Calculated properties

1. monoclinic SrZrSi2O7 in P2_1/c, #14: HSE06 computed electronic band gap 6.73 eV
2. Y3ScO6 in R-3: DD-RSH-CAM with spin-orbit coupling computed electronic band gap 7.56 eV
3. tetragonal CuHgTe2 in I-42d, #122: HSE06 computed electronic band gap 0.00 eV
4. KCl: HSE06 computed electronic band gap 6.60 eV [measured: band gap = 8.7 eV]
5. trigonal CaFe2O6 in P-31m, #162: HSE06 computed electronic band gap 2.73 eV
6. triclinic Cu8NiGa7O16 in P1, #1: HSE06 computed electronic band gap 0.29 eV
7. orthorhombic Mg2GaPN4 in Pmn2_1, #31: r2SCANh computed electronic band gap 3.97 eV
8. W(N3)6 in P-3: G0W0 with spin-orbit coupling computed electronic band gap 3.48 eV